Computed values

- bare (0001)-oriented ruthenium surface, surface Ru atom (bonded to H and 9 Ru, and to Si of the adsorbate; 0.1 Å above the adsorbate-free surface's top heavy atom; one of 3 alike) beside the adsorbed product of the step SiH3* → SiH2* + H* (earlier: SiH4 dissociates at its bond to H), at a coverage of 0.99/nm²: r2SCAN+rVV10 (remark: the product may have lower forms) bond length Ru-H 1.80 Å, shortest bond length Ru-Ru 2.62 Å, longest bond length Ru-Ru 2.80 Å, bond length Ru-Si (to the adsorbate) 2.34 Å